rhombohedral SnGa3Co4 (space group R-3m), silicon at the tin position, 1 in 4
functional: DFT (PBEsol)
remark: doubtful
net spin moment of the cell: 6.911 μB

LaFeAl2O6 (space group R3), neutral Al vacancy (site 1 of 2), 40-atom cell
functional: optB88-vdW
remark: not the ground state; doubtful: the moment doesn't fit the electron count, so bands are partly filled on this k-mesh
net spin moment of the cell: 16.11 μB
largest spin moment on one atom: 3.568 μB